Simulation summary

According to DFT-PBEsol, the band of the skeletal bend at C bonded to three C and N (mixed with the rock of CH3 bonded to C; the 2nd highest in wavenumber of 3 such; one mode per cell) at the reacting site before the step O-SiH2(NHtBu)* + H2O → O-SiH2(OH)* + tBuNH2 (earlier: SiH2(NHtBu)2 binds at O-H and loses NHtBu as tBuNH2) on amorphous InGaZnO₄ with 6.9 OH/nm² (cell covering 1.2 square nanometres) (remark: not checked against measurements; one small patch, and a learned potential made the glass) has an integrated IR absorption intensity per cell, polarised along the surface normal of 0.0 km/mol.
According to PBEsol at r²SCAN's lattice, S substituting for O in monoclinic ZrO₂ (charge +2, at a 3-fold site of O, C1 symmetry, atom: the defect's S, with 1 O and 3 Zr as neighbours) has a highest single-atom vibrational wavenumber with all other atoms frozen of 448 cm-1.
At the rev-vdW-DF2 on r²SCAN+rVV10 geometries level, single In atom on free-standing ML 1H-WSe₂ with one empty Se column (remark: the same calculation in r2SCAN+rVV10 missed its lab check; the saddle is unconfirmed) shows an energy at the top of the pass-through path measured from the adatom state on the pristine monolayer of 2.12 eV.
According to harmonic transition-state theory on optB88-vdW//rev-vdW-DF2, the reaction SiH3N(CH3)2* → N(CH3)2* + SiH3* on Si-terminated tetragonal MoSi2(112) precovered with 4.0 N(CH3)2 per nm² (1.24 nm² of surface per periodic cell) (remark: the same calculation in rev-vdW-DF2 missed its lab check on clean surfaces' barriers; the surface itself rearranges; DFT didn't follow the whole path; may be too fast, as any rise to the separated fragments isn't counted) has a decadic logarithm of the forward rate coefficient in s⁻¹ at 200 °C of -9.5, a decadic logarithm of the forward rate coefficient in s⁻¹ at 300 °C of -6.1, a decadic logarithm of the forward rate coefficient in s⁻¹ at 400 °C of -3.8 and a log10(reaction probability per collision from the gas) at 300 °C, site blocking by the layer ignored of -18.3.
At the r²SCAN+rVV10 level, a wurtzite AlN(0001) thin-film capacitor with its top and bottom Al(111) electrodes shorted together (8 cation planes thick, fcc Al strained to fit the film, abrupt single-domain model, polarized from bottom to top, with one N vacancy in the layer of cation plane 7 from the bottom, one per 58 Å², neutral cell) (remark: not checked against measurements; an electrode reconstructed) shows a shortest vacancy–Al distance after geometry optimization of 1.91 angstrom.
According to ωB97X-D3(BJ), the reaction NiCl₂ + CH₃CH(CH₃)OH → Ni(CH₃CH(CH₃)O)Cl + HCl in the gas phase has an entropy change of the reaction at 298 K and 1 bar of 0.8 J/(mol K) and a zero-point energy correction to the reaction enthalpy of -11.7 kJ mol⁻¹.
According to r²SCAN on rescaled PBEsol geometries, a free-standing 1.13 nm thick (111) film of Pt [Fm-3m] (5 atomic layers, with 7.5 H atoms/nm² adsorbed in an ordered layer on the top face, 300 K, current along [1-21]) (remark: not checked against measurements) has a ballistic-limit G/W (chemical potential shift Δμ = -0.2 eV) of 24.2 G₀/nm, a ballistic-limit G/W (chemical potential shift Δμ = -0.1 eV) of 25.3 G₀/nm, a ballistic-limit G/W (chemical potential shift Δμ = +0.1 eV) of 19.8 G₀/nm and a ballistic-limit G/W (chemical potential shift Δμ = +0.2 eV) of 17.6 G₀/nm.
At the r²SCAN+rVV10 level, an individual Na atom on the (111) surface of Al shows an adatom–Al bond length (shortest) at the lowest-barrier diffusion transition state of 3.05 angstrom, a vertical distance above the clean surface's outermost atom at the saddle of the minimum-barrier hop of 2.67 angstrom and an unsigned Hirshfeld spin moment of the adatom in the transition state for the easiest hop of 0.00 Bohr magnetons.
At the ωB97M-V without VV10//ωB97X-D3(BJ) level, gaseous Sb(SMe)3 (name: tris(methanethiolato)antimony) shows a molecular dipole moment of 1.03 D.
According to DD-PBE0 on HSE06 geometries, the complex formed by Sc substituting for Hf and a Li interstitial defect in monoclinic HfO₂ (charge +1, spin 1/2, about C1 symmetry, nucleus: O with 3 Hf at 2.04 to 2.16 Å, 2.73 Å from the atom with the most spin) has an isotropic part of the ¹⁷O hyperfine tensor of -9.88 MHz, an A_dip(¹⁷O) (A∥ = A_iso + 2A_dip) of -11.1 MHz and an atomic spin population (Voronoi partitioning) of 0.064 electrons.
At the DFT-r2SCAN level, an O atom (bonded to 3 Ga; 2.85 Å from the defect) at an O vacancy with one H 3.8 Å away (charge -1; as H on metal; the missing O was bonded to 3 Ga; the metals nearest to the vacant site are Ga at 1.4 Å, In at 2.1 Å, Zn at 2.4 Å, Ga at 3.3 Å and Ga at 3.4 Å) in amorphous indium gallium zinc oxide with an atomic ratio of In:Ga:Zn = 1:3:2 (remark: such values missed their lab check; a learned potential made the glass; metals trap two of the electrons, and in HSE06 such forms are almost never as stable as charge +1) shows a ¹⁷O quadrupole coupling constant (C_Q) of 5.57 MHz and a quadrupole asymmetry parameter η of 0.62.
At the ωB97M-V/SMD//B3LYP-D4 with no outer waters and a literature proton hydration energy level, H⁺ dissociation from aqueous [TeO(HO₂)₂(OH)₃]⁻ to form [TeO₂(HO₂)₂(OH)₂]²⁻ (ligand, in any protonation state: peroxide) (remark: this method missed its lab check; the method's mean absolute error on like measurements is 4.1 log units) shows a pKa (25 °C) of 9.2 and a standard Gibbs energy of reaction (Δ_rG°) at 25 °C of 52.3 kJ mol⁻¹.
According to DFT-r2SCAN, cubic GaSb [F-43m] (sheared along [1-10] on (110), cell otherwise free to relax) has a strain along the plane normal under 1.4% shear of 0.0 %, a strain along the plane normal under 3.5% shear of -0.1 %, a strain along the plane normal under 7% shear of -0.2 %, a strain along the plane normal under 10.5% shear of -0.5 %, a strain along the plane normal under 14% shear of -0.9 % and a strain along the plane normal under 17.5% shear of -1.5 %.
At the DFT-r2SCAN level, a freestanding 1.12-nm-thick (110)-oriented thin film of cubic HfN [Fm-3m] (thickness of 7 atomic planes) (remark: magnetic here, unlike the bulk, perhaps spuriously) shows a relaxed interlayer spacing d_1,2 (layers numbered from the top) of 1.452 angstrom, a relaxed interlayer spacing d_2,3 (layers numbered from the top) of 1.656 angstrom and a relaxed interlayer spacing d_3,4 (layers numbered from the top) of 1.603 angstrom.
At the RPBE ΔSCF on r²SCAN+rVV10 geometries level, a surface Ta atom (bonded to H and 10 Ta, and to B of the adsorbate; level with the adsorbate-free surface's top heavy atom; one of 2 alike) beside reacted B2H6 (split into 2 × BH2 (on Ta) and 2 × H (on Ta)) on clean Ta(110) (surface coverage 0.81 nm⁻²) (remark: its lab check passed, but had no case like this; other products may be lower) shows a Ta 4f7/2 binding energy (referenced to the Fermi level, calibrated to one measured line) of 21.87 eV and a Ta 4f7/2 BE shift from the substrate signal of 0.31 eV.
At the PBEsol on r²SCAN geometries level, Bi on C's site in TiC [Fm-3m] (remark: not checked against measurements) shows a solution energy of Bi relative to bulk Bi and diamond of 7.90 eV.